| compound | symmetry | case | theory | remark | result |
|---|---|---|---|---|---|
| ReVP2 | #164 | - | HSE | - | density of states within about 0.4 eV of the Fermi level 0.356 states/eV per atom; highest zone-centre vibration of the computed cell 462.4 cm⁻¹ |
| MoCrSn2S8 | #156 | - | HSE | not the ground state | density of states within about 0.4 eV of the Fermi level 0.138 states/eV per atom; spin polarisation near the Fermi level 59.71 %; largest spin moment on one atom 2.962 μB |
| Ag2CaSe4 | #88 | - | r²SCAN | - | density of states within about 0.4 eV of the Fermi level 0.283 states/eV per atom |
| Ni2Ce3O6 | #139 | - | PBEsol+U | - | density of states within about 0.4 eV of the Fermi level 0.231 states/eV per atom; spin polarisation near the Fermi level 97.43 %; largest spin moment on one atom 0.876 μB |
| ordered Hf0.5Ti2.5MoGa2 | #12 | +2.4% (001) biaxial strain, out-of-plane dimension fixed | optB88-vdW | - | density of states within about 0.4 eV of the Fermi level 0.665 states/eV per atom |
| Ta2W2Se6TeS | Cm | - | r2SCAN+rVV10 | - | density of states within about 0.4 eV of the Fermi level 0.433 states/eV per atom |
| SiC | #40 | - | AM05 | - | density of states within about 0.4 eV of the Fermi level 0.165 states/eV per atom |
| SnTeSe | #1 | - | rVV10 | - | density of states within about 0.4 eV of the Fermi level 0.553 states/eV per atom; highest zone-centre vibration of the computed cell 158.7 cm⁻¹; energy of mixing from SnSe2 and SnTe2 in the P-3m1 structure 20.06 meV/atom |
| MoS3 | #74 | - | HSE | - | density of states within about 0.4 eV of the Fermi level 0.501 states/eV per atom; highest zone-centre vibration of the computed cell 470.9 cm⁻¹ |
| InAg2 | #63 | - | GGA-PBEsol | - | density of states within about 0.4 eV of the Fermi level 0.284 states/eV per atom |
| Ni3Ag | Pmm2 | - | HISS | doubtful: the cell isn't fully relaxed | density of states within about 0.4 eV of the Fermi level 0.262 states/eV per atom; spin polarisation near the Fermi level -9.63 %; largest spin moment on one atom 1.026 μB |
| Fe8Co3Ni | C2/m | - | HSE12s | - | density of states within about 0.4 eV of the Fermi level 0.233 states/eV per atom; spin polarisation near the Fermi level -2.04 %; largest spin moment on one atom 3.496 μB |